Computed values

BiLi$_{2}$O$_{6}$Sb [R3]; GGA-PBE; formation energy -1.45 eV per atom
GeO$_{8}$SiSn$_{2}$ [Immm]; GGA-PBE; formation energy -1.77 eV per atom
Ni2STe [R3m], sheet, 1 layer; MACE-MPA-0 (machine-learned potential) (remark: doubtful: it includes the strain energy of another functional's geometry); formation energy -0.12 eV per atom
Be$_{2}$Cd$_{3}$Hg$_{3}$S$_{12}$Zn$_{4}$ [Cm]; GGA-PBE; formation energy -0.59 eV per atom
L12 CuPd$_{3}$; PET-OMat-S (machine-learned potential); formation energy -0.08 eV per atom
NiSi2 [Fm-3m]; GGA-PBE; formation energy -0.35 eV per atom [experiment: formation enthalpy = -92.9 kJ/mol, or -0.321 eV/atom (298 K)]
ScGaN2 [P3m1]; vdW-DF-C09 (remark: doubtful: it includes the strain energy of another functional's geometry); formation energy -1.36 eV per atom
C$_{2}$Ge$_{4}$PbSn$_{5}$ [C2]; GGA-PBEsol; formation energy 0.52 eV per atom
Al$_{2}$C$_{4}$Ta$_{3}$Ti$_{3}$ [P3m1]; MS2 (remark: doubtful: it includes the strain energy of another functional's geometry); formation energy -0.73 eV per atom
CO$_{6}$Ti$_{2}$ [C222]; GGA-PBE; formation energy -2.34 eV per atom
AgAs$_{2}$NiSr [I$\bar{4}$m2]; PET-OMat-S (machine-learned potential); formation energy -0.46 eV per atom
ordered ZnTe$_{0.75}$Se$_{0.25}$ [Amm2]; DFT-LDA; formation energy -0.31 eV per atom